formula  space group  functional  near-Fermi-level density of states (DOS, window half-width ≈ 0.2 eV) [states/eV per atom]
NbHfSr2Se6  No. 123  vdW-DF  0.329